We ran r2SCAN+D4 on ordered In0.25Ga0.5Al0.25Se (space group P3m1, #156) (biaxial ε∥ = -1%, (0001) plane) and found that its theoretical direct gap Eg,dir is 1.565 eV. We ran DFT (PBEsol) on Pd (space group Fm-3m) and found that its electronic DOS in a window of about ±0.2 eV centered on the Fermi energy is 2.137 states/eV per atom, its average Fermi velocity is 2.982 10⁵ m/s, its G_Hill is 54.10 GPa, its Young's modulus (Voigt–Reuss–Hill average) is 149.4 GPa, its elastic stiffness constant C11 is 249.5 GPa and its elastic stiffness constant C12 is 187.9 GPa. In experiments on it, the shear modulus is 43 GPa (polycrystal, coarse-grained, fully dense), the Young's modulus is 121 GPa (isotropic mean value), the C11 is 224 GPa (fcc) and the C12 is 177.1 GPa (single crystal, 293 K, ultrasonic). We ran DFT-LDA on TiTaSiGe (space group Pmm2, #25) and found that its electronic DOS in a window of about ±0.2 eV centered on the Fermi energy is 0.509 states/eV per atom. We ran DFT (PBE) on ZrSiN2O (space group Cc, #9) (at the lattice parameters of GeSiN2O) and found that its hole effective mass mh* harmonically averaged over directions is 1.160 m0. When Cs2TlBiBr6 (space group Fm-3m) (-2.25% biaxial strain in the (001) plane) is calculated with DFT (PBE), the theoretical direct gap Eg,dir is 1.464 eV. When cubic perovskite CsCdF3 (space group Pm-3m) is calculated with BLYP, the theoretical bandgap is 3.19 eV. When HfZrTaN3 (hafnium zirconium tantalum nitride) (space group P21/m, #11) is calculated with revTPSS, the electronic DOS in a window of about ±0.4 eV centered on the Fermi energy is 0.343 states/eV per atom. When a sheet of ZrS2 (+4% uniaxial strain along a shortest lattice vector, other dimensions held) is calculated with DFT (r2SCAN), the energy relative to the unstrained structure is 14.68 meV per atom and the 2D uniaxial stress σ (positive in tension) is 2.935 N/m.